Calculated properties

Calculations on Mg3BeS4 (space group Cm) with DFT-PBEsol yield a bulk modulus of 64 GPa.
With DFT-PBEsol, we obtain for TaSc2Mg (space group Cmmm) a bulk modulus of 66 GPa.